chalcopyrite MgSiP2 in I-42d was studied in HSE06 hybrid DFT, where its mean electron mass equals 0.34 m_e.